crystal, case, method, remark, "infrared intensity (per cell, field normal to the surface) [km/mol]"
hydroxylated (101) face of α-cristobalite SiO₂ with 4.9 OH nm⁻² present as single silanols, "band of the C-H stretch of CH bonded to two C and Ru (mixed with the antisymmetric C-H stretch of CH3 bonded to C; one mode per cell) at the reacting site after the step O-H* + Ru(EtCp)(dmpd) → O-Ru(dmpd)* + EtCpH (dmpd = 2,4-dimethylpentadienyl), 1.6 nm² per periodic cell", r2SCAN+rVV10, not checked against measurements; the product may have lower forms, 8.5